DFT results

- Sc2O3 in the amorphous state, one H2 molecule, at one cell's lowest site, centred 1.95 Å from the nearest atom of the undisturbed glass, closest contact H to O 1.85 Å, at rest: r2SCAN+rVV10 (remark: a learned potential made the glass; bonds of the glass change; for the intact gas, which may also react with the glass) molecular Bader charge -0.04 e, bond length r of the molecule 0.757 Å, maximum displacement d_max of any glass atom 0.30 Å, glass-network distortion energy ΔE_dist 0.25 eV
- GeS2 in the amorphous state, one CO2 molecule, at one cell's bottleneck, centred 2.67 Å from the nearest atom of the undisturbed glass, closest contact C to S 2.88 Å, at the transition state: r2SCAN+rVV10 (remark: a learned potential made the glass) molecular Bader charge -0.07 e, maximum intramolecular bond distance 1.170 Å, maximum displacement d_max of any glass atom 0.81 Å, glass-network distortion energy ΔE_dist 0.34 eV